Computed values

1. BN (space group F-43m), interstitial C, in the lowest form on its migration path: DFT (r2SCAN) (remark: a rival form or path lies close; not checked against measurements) defect relaxation volume for q = 0 11.7 Å^3
2. diamond cubic Si (space group Fd-3m), N on Si's site next to Zn on Si's site, in its lowest form at each charge: DFT (r2SCAN) defect relaxation volume for q = 0 -21.7 Å^3, minimum dE_f/dε over defect orientations for biaxial tensile strain in the (001) plane, charge state 0 126 meV/%, maximum dE_f/dε over defect orientations for biaxial tensile strain in the (001) plane, charge state 0 186 meV/%, rate of change of the formation energy with uniaxial-stress tensile strain along [110], q = 0, lowest value over orientations 45 meV/%, maximum ∂E_form/∂ε over orientations, uniaxial tension along [110] with lateral relaxation, charge state 0 130 meV/%
3. ferroelectric orthorhombic HfO₂, interstitial Ru atom (Ruᵢ), in the lowest-lying minimum on its diffusion path: hybrid DFT (HSE06) (remark: a rival form or path lies close; a doubtful electronic state; not checked against measurements) defect relaxation volume in charge state +2 at E_F = E_VBM 21.0 Å^3, relaxation volume ΔV_rel of the +2 charge state, Fermi energy at the conduction band edge 23.8 Å^3
4. Mo (space group Im-3m), interstitial Ar, most stable site, Ar next to 4 Mo: DFT (r2SCAN) (remark: rough, from a coarse k-mesh) relaxation volume 21.9 Å^3
5. diamond-cubic Ge (space group Fd3̄m), interstitial P atom (Pᵢ), in the lowest-lying minimum on its diffusion path: DFT (r2SCAN) (remark: a rival form or path lies close; this method missed its lab check) defect relaxation volume in charge state +1 at E_F = E_VBM 27.0 Å^3, relaxation volume ΔV_rel of the +1 charge state, Fermi energy at the conduction band edge 34.5 Å^3
6. B1 MgO, substitutional Nb impurity at the Mg site (Nb_Mg), most favourable atomic arrangement for each defect charge: hybrid DFT (HSE06) (remark: not checked against measurements) defect relaxation volume in charge state +1 at E_F = E_VBM 6.6 Å^3, relaxation volume ΔV_rel of the +1 charge state, Fermi energy at the conduction band edge 16.9 Å^3
7. face-centered cubic Rh, substitutional Re impurity (Re_Rh): DFT (r2SCAN) (remark: the same calculation in PBEsol missed its lab check) relaxation volume 0.8 Å^3, strain derivative of the formation energy under tensile biaxial strain in the (111) plane -20 meV/%, strain derivative of the defect formation energy under uniaxial tension along [100] -5 meV/%
8. α-Ti (space group P63/mmc), Ru on Ti's site: DFT (r2SCAN) (remark: the same calculation in PBEsol missed its lab check) relaxation volume -4.7 Å^3, strain derivative of the formation energy under tensile biaxial strain in the (001) plane 21 meV/%, strain derivative of the defect formation energy for uniaxial stress along [100] (tensile strain positive), minimum over defect orientations -65 meV/%, highest slope of formation energy vs. tensile strain among defect orientations, uniaxial stress along [100] 42 meV/%
9. cubic Al₃Sc (space group Pm3̄m), V_Al–H complex, hydrogen with 1 Al and 2 Sc in its coordination shell: DFT (r2SCAN) (remark: rough, from a coarse k-mesh) relaxation volume -0.9 Å^3
10. zinc blende SiC, substitutional Al impurity at the Si site (Al_Si), most favourable atomic arrangement for each defect charge: DD-r2SCAN (remark: not checked against measurements) defect relaxation volume in charge state -1 at E_F = E_VBM 3.8 Å^3, relaxation volume ΔV_rel of the -1 charge state, Fermi energy at the conduction band edge 4.1 Å^3, formation energy shift per percent of tensile biaxial (001) strain, q = -1, at E_F = E_V -75 meV/%, formation energy strain slope, uniaxial tension ∥ [110], q = -1, E_F − E_VBM = 0 -40 meV/%
11. cubic Cu (space group Fm3̄m), B–vacancy complex, B adjacent to 12 Cu: DFT (r2SCAN) (remark: rough, from a coarse k-mesh) relaxation volume -5.2 Å^3
12. B2 NiAl (space group Pm3̄m), substitutional Nb impurity at the Ni site (Nb_Ni): DFT (r2SCAN) (remark: not checked against measurements) relaxation volume 12.1 Å^3, strain derivative of the formation energy under tensile biaxial strain in the (001) plane -96 meV/%, strain derivative of the defect formation energy under uniaxial tension along [100] -29 meV/%
13. Al (space group Fm-3m), Cd on Al's site: DFT (r2SCAN) (remark: the same calculation in PBEsol missed its lab check) relaxation volume 7.0 Å^3, strain derivative of the formation energy under tensile biaxial strain in the (111) plane -48 meV/%, strain derivative of the defect formation energy under uniaxial tension along [100] -14 meV/%
14. W (space group Im-3m), Rh on W's site: RPBE (remark: the same calculation in PBEsol missed its lab check) relaxation volume -1.4 Å^3, strain derivative of the formation energy under tensile biaxial strain in the (110) plane 30 meV/%, strain derivative of the defect formation energy under uniaxial tension along [100] 11 meV/%
15. theta-TaN, substitutional Rh impurity at the Ta site (Rh_Ta): DFT (r2SCAN) (remark: a doubtful electronic state; not checked against measurements) relaxation volume 0.5 Å^3, strain derivative of the formation energy under tensile biaxial strain in the (001) plane -40 meV/%, strain derivative of the defect formation energy under uniaxial tension along [100] -14 meV/%
16. diamond (C), vacancy complexed with a substitutional Si impurity (V_C–Si_C), most favourable atomic arrangement for each defect charge: DFT (r2SCAN) defect relaxation volume in charge state -1 at E_F = E_VBM 3.1 Å^3, relaxation volume ΔV_rel of the -1 charge state, Fermi energy at the conduction band edge 2.2 Å^3, (dE_f/dε_∥)_min over orientations, (001) biaxial strain, tension positive, q = -1, E_F = E_VBM -195 meV/%, max. slope of formation energy vs. (001) biaxial tensile strain across orientational variants of the defect, q = -1, E_F = VBM -133 meV/%, strain sensitivity of the defect formation energy under [110] uniaxial tensile stress, signed minimum over orientations (q = -1, Fermi level at VBM) -263 meV/%, maximum strain derivative of the defect formation energy over orientations, uniaxial tension along [110], charge state -1, Fermi level at the VBM 82 meV/%
17. B2 RuAl (space group Pm3̄m), substitutional Mn impurity at the Al site (Mn_Al): RPBE (remark: not checked against measurements) relaxation volume -0.8 Å^3, m_loc (solute) 2.6 μB, defect-induced magnetic moment change ΔM 2.2 μB, strain derivative of the formation energy under tensile biaxial strain in the (001) plane 10 meV/%, strain derivative of the defect formation energy under uniaxial tension along [100] 4 meV/%
18. zinc blende GaP (space group F4̄3m), substitutional Co impurity at the Ga site (Co_Ga), most favourable atomic arrangement for each defect charge: DD-r2SCAN (remark: not checked against measurements) defect relaxation volume in charge state -1 at E_F = E_VBM -3.2 Å^3, relaxation volume ΔV_rel of the -1 charge state, Fermi energy at the conduction band edge -0.4 Å^3, formation energy shift per percent of tensile biaxial (001) strain, q = -1, at E_F = E_V 21 meV/%, formation energy strain slope, uniaxial tension ∥ [110], q = -1, E_F − E_VBM = 0 10 meV/%
19. C54 TiSi₂ (space group Fddd), Ti vacancy complexed with a substitutional Ni impurity at the Ti site (V_Ti–Ni_Ti), in the lowest-lying minimum on its diffusion path: RPBE (remark: not checked against measurements) relaxation volume -9.5 Å^3
20. wurtzite ZnO (space group P63mc), Ti on Zn's site, in its lowest form at each charge: hybrid DFT (HSE06) (remark: not checked against measurements) defect relaxation volume in charge state +2 at E_F = E_VBM 7.7 Å^3, relaxation volume ΔV_rel of the +2 charge state, Fermi energy at the conduction band edge 12.8 Å^3, formation energy shift per percent of tensile biaxial (001) strain, q = +2, at E_F = E_V -111 meV/%, formation energy strain slope, uniaxial tension ∥ [100], q = +2, E_F − E_VBM = 0 -31 meV/%
21. wurtzite GaN (space group P63mc), Zn on Ga's site next to a vacancy of Ga, in the lowest form on its migration path: DFT (r2SCAN) (remark: the pair may not be bound; a rival form or path lies close; an unsure charge correction; not checked against measurements) defect relaxation volume in charge state -4 at E_F = E_VBM 7.4 Å^3, relaxation volume ΔV_rel of the -4 charge state, Fermi energy at the conduction band edge -15.5 Å^3
22. hexagonal La₂O₃, substitutional Zn impurity at the La site (Zn_La), most favourable atomic arrangement for each defect charge: DFT (r2SCAN) (remark: not checked against measurements) defect relaxation volume in charge state -1 at E_F = E_VBM -2.9 Å^3, relaxation volume ΔV_rel of the -1 charge state, Fermi energy at the conduction band edge -3.2 Å^3, formation energy shift per percent of tensile biaxial (001) strain, q = -1, at E_F = E_V 93 meV/%, formation energy strain slope, uniaxial tension ∥ [100], q = -1, E_F − E_VBM = 0 18 meV/%
23. zircon (ZrSiO₄), substitutional Y impurity at the Zr site (Y_Zr), most favourable atomic arrangement for each defect charge: HSEsol (remark: not checked against measurements) defect relaxation volume for q = 0 8.9 Å^3
24. α-Al₂O₃, substitutional Cd impurity at the Al site (Cd_Al), most favourable atomic arrangement for each defect charge: hybrid DFT (HSE06) (remark: not checked against measurements) defect relaxation volume in charge state -1 at E_F = E_VBM 12.4 Å^3, relaxation volume ΔV_rel of the -1 charge state, Fermi energy at the conduction band edge 4.1 Å^3, formation energy shift per percent of tensile biaxial (001) strain, q = -1, at E_F = E_V -449 meV/%, formation energy strain slope, uniaxial tension ∥ [100], q = -1, E_F − E_VBM = 0 -157 meV/%
25. rock salt TiC (space group Fm3̄m), interstitial N atom (Nᵢ), in the lowest-lying minimum on its diffusion path: DFT (r2SCAN) (remark: a rival form or path lies close; not checked against measurements) relaxation volume 6.3 Å^3
26. α-quartz SiO₂ (space group P3₂21), interstitial F atom complexed with a substitutional C impurity at the O site (Fᵢ–C_O), most favourable atomic arrangement for each defect charge: DD-r2SCAN (remark: not checked against measurements) defect relaxation volume in charge state +1 at E_F = E_VBM 12.1 Å^3, relaxation volume ΔV_rel of the +1 charge state, Fermi energy at the conduction band edge 32.7 Å^3, formation energy shift per percent of tensile biaxial (001) strain, q = +1, at E_F = E_V -45 meV/%, strain sensitivity of the defect formation energy under [100] uniaxial tensile stress, signed minimum over orientations (q = +1, Fermi level at VBM) -39 meV/%, maximum strain derivative of the defect formation energy over orientations, uniaxial tension along [100], charge state +1, Fermi level at the VBM -6 meV/%
27. bixbyite In₂O₃, O self-interstitial complexed with a substitutional Ti impurity at the In site (Oᵢ–Ti_In), most favourable atomic arrangement for each defect charge: DFT (r2SCAN) (remark: not checked against measurements) defect relaxation volume in charge state -1 at E_F = E_VBM 2.7 Å^3, relaxation volume ΔV_rel of the -1 charge state, Fermi energy at the conduction band edge -2.7 Å^3, (dE_f/dε_∥)_min over orientations, (001) biaxial strain, tension positive, q = -1, E_F = E_VBM -53 meV/%, max. slope of formation energy vs. (001) biaxial tensile strain across orientational variants of the defect, q = -1, E_F = VBM -14 meV/%, strain sensitivity of the defect formation energy under [110] uniaxial tensile stress, signed minimum over orientations (q = -1, Fermi level at VBM) -58 meV/%, maximum strain derivative of the defect formation energy over orientations, uniaxial tension along [110], charge state -1, Fermi level at the VBM 45 meV/%
28. tetragonal Al₃Ti (space group I4/mmm), substitutional Cu impurity at the Al site (Cu_Al), Al 4d site, D0_22 structure: DFT (r2SCAN) ΔV_rel, 256-site supercell -3.2 Å^3, minimum interatomic distance between the defect atom and Al 2.63 Å, Bader charge on the Cu point-defect atom -1.20 e
29. monoclinic HfZrO₄ (space group Pc), interstitial Mg atom (Mgᵢ), chemically ordered alloy, most stable configuration on the diffusion path: hybrid DFT (HSE06) (remark: a rival form or path lies close; not checked against measurements) defect relaxation volume in charge state +2 at E_F = E_VBM 16.3 Å^3, relaxation volume ΔV_rel of the +2 charge state, Fermi energy at the conduction band edge 19.8 Å^3
30. fluorite-type NiSi₂, Ni vacancy (V_Ni): DFT (r2SCAN) (remark: not checked against measurements) relaxation volume -5.6 Å^3, strain derivative of the formation energy under tensile biaxial strain in the (001) plane 35 meV/%, strain derivative of the defect formation energy under uniaxial tension along [100] 10 meV/%
31. beta-Ga₂O₃ (space group C2/m), substitutional Hf impurity at the Ga site (Hf_Ga), most favourable atomic arrangement for each defect charge: DFT (r2SCAN) (remark: not checked against measurements) defect relaxation volume in charge state +1 at E_F = E_VBM 7.7 Å^3, relaxation volume ΔV_rel of the +1 charge state, Fermi energy at the conduction band edge 14.9 Å^3, formation energy shift per percent of tensile biaxial (001) strain, q = +1, at E_F = E_V -120 meV/%, formation energy strain slope, uniaxial tension ∥ [100], q = +1, E_F − E_VBM = 0 -18 meV/%
32. Ni (space group Fm-3m), interstitial H, ferromagnetic, another low site, H next to 4 Ni, 1.54 Å from the nearest ideal Ni site: RPBE (remark: rough, from a coarse k-mesh) relaxation volume 3.2 Å^3